DFT results

## BaPb3Br4F4 in P4mm, #99
r2SCAN+rVV10 results
density: 7.07 g/cm³
energy above competing phases: 11 meV/atom
cohesive energy: 4.02 eV/atom

## Fe3Co3Si4 in C2/m
DFT (r2SCAN) results
density: 7.19 g/cm³
energy above competing phases: 54 meV/atom
cohesive energy: 5.02 eV/atom
states at Fermi level: 0.27 per eV per atom

## tetragonal PtS
r2SCAN+D4 results
density: 10.20 g/cm³
energy above competing phases: -119 meV/atom
measured: density = 10.04 g/cm³ (cooperite, tetragonal)

## Cs2ZrF6 in Fm-3m, #225
DFT (r2SCAN) results
density: 3.97 g/cm³
energy above competing phases: 35 meV/atom
cohesive energy: 5.03 eV/atom

## K2Ba5Sb4 in P-42m, #111
DFT (r2SCAN) results
density: 3.73 g/cm³
cohesive energy: 3.03 eV/atom

## Y3Mn3Ga2Ge in P-62m, #189
DFT (r2SCAN) results
density: 5.81 g/cm³
energy above competing phases: 48 meV/atom
cohesive energy: 4.06 eV/atom
states at Fermi level: 0.42 per eV per atom

## NaLaTc2O6 in Pmc2_1, #26
DFT (r2SCAN) results
density: 6.27 g/cm³
energy above competing phases: -34 meV/atom
cohesive energy: 5.76 eV/atom

## RbMn(OH)4 in P-1, #2
r2SCAN+U+rVV10 results
density: 3.09 g/cm³

## Sr3EuO4 in C2/m
DFT (r2SCAN) results
density: 5.87 g/cm³
energy above competing phases: 16 meV/atom
cohesive energy: 5.34 eV/atom
states at Fermi level: 0.18 per eV per atom

## Tl4BaSnTe4 in R-3m, #166
r2SCAN+rVV10 results
density: 7.36 g/cm³
energy above competing phases: 28 meV/atom
cohesive energy: 3.17 eV/atom

## Re3S2Br5 in R3, #146
DFT (r2SCAN) results
density: 5.33 g/cm³
energy above competing phases: 12 meV/atom
cohesive energy: 4.11 eV/atom

## AgTcF7 in Pc, #7
r2SCAN+rVV10 results
density: 4.33 g/cm³
cohesive energy: 3.74 eV/atom

## KCrMoF7 in Cm, #8
r2SCAN+U results
density: 3.88 g/cm³
energy above competing phases: 88 meV/atom

## Sr3MnTiO7 in I4mm, #107
r2SCAN+U results
density: 5.28 g/cm³
energy above competing phases: 9 meV/atom

## LiYZr2O6 in Pmc2_1, #26
DFT (r2SCAN) results
density: 5.04 g/cm³
cohesive energy: 6.96 eV/atom

## alpha-SnSe
vdW-DF-cx results
density: 6.26 g/cm³
energy above competing phases: -88 meV/atom
measured: density = 6.18 g/cm³ (theoretical (fully dense) density)

## (Cl2O)(Cl2)2·H2O in P21
r2SCAN+D4 results
density: 1.99 g/cm³
energy above competing phases: 112 meV/atom

## PbMo6Se6S2 in P1, #1
DFT (r2SCAN) results
density: 6.92 g/cm³
energy above competing phases: 12 meV/atom
cohesive energy: 4.51 eV/atom
states at Fermi level: 0.30 per eV per atom

## Ba4SnI5 in C2/m, #12
r2SCAN+rVV10 results
density: 5.15 g/cm³
energy above competing phases: 95 meV/atom
cohesive energy: 3.65 eV/atom

## Cs2TlMoF6 in Fm-3m, #225
DFT (r2SCAN) results
density: 5.43 g/cm³
energy above competing phases: -21 meV/atom
cohesive energy: 4.13 eV/atom
measured: density = 5.32 g/cm³ (elpasolite, powder)

## Ti4N5 in I4/m, #87
DFT (r2SCAN) results
density: 4.74 g/cm³
energy above competing phases: 4 meV/atom
cohesive energy: 6.47 eV/atom
states at Fermi level: 0.22 per eV per atom

## LaLuIr4P4 in P4/mmm, #123
DFT (r2SCAN) results
density: 12.09 g/cm³
cohesive energy: 5.98 eV/atom
states at Fermi level: 0.45 per eV per atom

## Li3Ni4MnO8 in P-1, #2
DFT (r2SCAN) results
density: 5.28 g/cm³
energy above competing phases: 11 meV/atom
cohesive energy: 4.74 eV/atom

## TlRa2PaO6 in R-3
DFT (r2SCAN) results
density: 9.49 g/cm³
energy above competing phases: -55 meV/atom
cohesive energy: 5.66 eV/atom